Calculated properties

## isolated system of one neutral iron atom and one neutral strontium atom, lowest state found, E(AB) − E(A) − E(B)
scalar-relativistic LDA results
remark: not checked against measurements
interaction potential at an internuclear distance of 1.2 Å: 36.02 eV
interaction potential at an internuclear distance of 1.3 Å: 21.07 eV
interaction potential at an internuclear distance of 1.4 Å: 11.85 eV
interaction potential at an internuclear distance of 1.5 Å: 6.314 eV
interaction potential at an internuclear distance of 1.6 Å: 3.146 eV
interaction potential at an internuclear distance of 1.8 Å: -0.068 eV

## isolated system of one neutral helium atom and one neutral rubidium atom, lowest state found, E(AB) − E(A) − E(B)
scalar-relativistic Hartree-Fock results
remark: not checked against measurements
interaction potential at an internuclear distance of 0.7 Å: 78.03 eV
interaction potential at an internuclear distance of 0.8 Å: 52.25 eV
interaction potential at an internuclear distance of 0.9 Å: 36.71 eV
interaction potential at an internuclear distance of 1 Å: 26.55 eV
interaction potential at an internuclear distance of 1.1 Å: 19.41 eV
interaction potential at an internuclear distance of 1.2 Å: 14.16 eV

## isolated system of one neutral chlorine atom and one neutral argon atom, lowest state found, E(AB) − E(A) − E(B)
scalar-relativistic MP2 results
remark: not checked against measurements
interaction potential at an internuclear distance of 1.8 Å: 4.688 eV
interaction potential at an internuclear distance of 2 Å: 2.267 eV
interaction potential at an internuclear distance of 2.2 Å: 1.066 eV
interaction potential at an internuclear distance of 2.4 Å: 0.482 eV
interaction potential at an internuclear distance of 2.6 Å: 0.201 eV
interaction potential at an internuclear distance of 2.8 Å: 0.068 eV

## isolated system of one neutral manganese atom and one neutral cadmium atom, lowest state found, E(AB) − E(A) − E(B)
scalar-relativistic CCSD(T) results
remark: not checked against measurements
interaction potential at an internuclear distance of 2.4 Å: 0.922 eV
interaction potential at an internuclear distance of 2.6 Å: 0.437 eV
interaction potential at an internuclear distance of 2.8 Å: 0.191 eV
interaction potential at an internuclear distance of 3 Å: 0.072 eV

## an isolated pair of neutral V and Pb atoms, lowest electronic state found, relative to the separate atoms
scalar-relativistic MP2 results
remark: not checked against measurements
interaction potential at an internuclear distance of 0.45 Å: 3380.2 eV
interaction potential at an internuclear distance of 0.5 Å: 2462.1 eV
interaction potential at an internuclear distance of 0.6 Å: 1364.0 eV
interaction potential at an internuclear distance of 0.7 Å: 777.1 eV
interaction potential at an internuclear distance of 0.8 Å: 464.3 eV
interaction potential at an internuclear distance of 0.9 Å: 290.8 eV

## isolated system of one neutral copper atom and one neutral zirconium atom, lowest state found, E(AB) − E(A) − E(B)
scalar-relativistic PBE0 results
remark: not checked against measurements
interaction potential at an internuclear distance of 0.6 Å: 1019.7 eV
interaction potential at an internuclear distance of 0.7 Å: 551.4 eV
interaction potential at an internuclear distance of 0.8 Å: 312.4 eV
interaction potential at an internuclear distance of 0.9 Å: 185.7 eV
interaction potential at an internuclear distance of 1 Å: 114.2 eV
interaction potential at an internuclear distance of 1.1 Å: 71.19 eV

## isolated system of one neutral beryllium atom and one neutral germanium atom, lowest state found, E(AB) − E(A) − E(B)
scalar-relativistic LDA results
remark: not checked against measurements
interaction potential at an internuclear distance of 0.1 Å: 8991.0 eV
interaction potential at an internuclear distance of 0.125 Å: 6245.4 eV
interaction potential at an internuclear distance of 0.15 Å: 4525.4 eV
interaction potential at an internuclear distance of 0.2 Å: 2570.8 eV
interaction potential at an internuclear distance of 0.25 Å: 1585.2 eV
interaction potential at an internuclear distance of 0.3 Å: 1048.1 eV

## isolated system of one neutral aluminum atom and one neutral strontium atom, lowest state found, E(AB) − E(A) − E(B)
scalar-relativistic LDA results
remark: not checked against measurements
interaction potential at an internuclear distance of 0.5 Å: 1021.1 eV
interaction potential at an internuclear distance of 0.6 Å: 577.7 eV
interaction potential at an internuclear distance of 0.7 Å: 345.6 eV
interaction potential at an internuclear distance of 0.8 Å: 222.8 eV
interaction potential at an internuclear distance of 0.9 Å: 151.7 eV
interaction potential at an internuclear distance of 1 Å: 105.9 eV

## isolated system of one neutral carbon atom and one neutral indium atom, lowest state found, E(AB) − E(A) − E(B)
scalar-relativistic Hartree-Fock results
remark: not checked against measurements
interaction potential at an internuclear distance of 1.6 Å: 2.971 eV
interaction potential at an internuclear distance of 1.8 Å: -0.338 eV
interaction potential at an internuclear distance of 2 Å: -1.644 eV

## isolated system of one neutral sodium atom and one neutral potassium atom, lowest state found, E(AB) − E(A) − E(B)
scalar-relativistic ωB97M-V results
remark: not checked against measurements
interaction potential at an internuclear distance of 1.5 Å: 9.930 eV
interaction potential at an internuclear distance of 1.6 Å: 6.862 eV
interaction potential at an internuclear distance of 1.8 Å: 3.358 eV
interaction potential at an internuclear distance of 2 Å: 1.667 eV
interaction potential at an internuclear distance of 2.2 Å: 0.756 eV
interaction potential at an internuclear distance of 2.4 Å: 0.195 eV

## isolated system of one neutral neon atom and one neutral aluminum atom, lowest state found, E(AB) − E(A) − E(B)
scalar-relativistic MP2 results
remark: not checked against measurements
interaction potential at an internuclear distance of 0.4 Å: 634.3 eV
interaction potential at an internuclear distance of 0.45 Å: 466.4 eV
interaction potential at an internuclear distance of 0.5 Å: 354.9 eV
interaction potential at an internuclear distance of 0.6 Å: 226.5 eV
interaction potential at an internuclear distance of 0.7 Å: 149.4 eV
interaction potential at an internuclear distance of 0.8 Å: 88.35 eV

## isolated system of one neutral copper atom and one neutral antimony atom, lowest state found, E(AB) − E(A) − E(B)
scalar-relativistic MP2 results
remark: not checked against measurements
interaction potential at an internuclear distance of 0.7 Å: 684.3 eV
interaction potential at an internuclear distance of 0.8 Å: 420.5 eV
interaction potential at an internuclear distance of 0.9 Å: 263.2 eV
interaction potential at an internuclear distance of 1 Å: 162.3 eV
interaction potential at an internuclear distance of 1.1 Å: 99.95 eV
interaction potential at an internuclear distance of 1.2 Å: 62.20 eV